First-principles data

gupeiite (triiron silicide), -2.4% strain along [001], no Poisson relaxation by DFT-HSE06 (remark: doubtful; without LO-TO splitting) => top zone-centre optical mode 326 1/cm
GaIn4As4Sb in I-4m2, -0.75% isotropic strain within the (001) plane by PET-OMAD-S (machine-learned potential) (remark: without LO-TO splitting) => top zone-centre optical mode 234 1/cm
Hg3BeS2Se2 in Fmm2, +2% isotropic strain within the (001) plane by DFT-r2SCAN (remark: without LO-TO splitting) => top zone-centre optical mode 520 1/cm
SnAl2ZnO6 in P-3m1 by rev-vdW-DF2 (remark: without LO-TO splitting) => top zone-centre optical mode 860 1/cm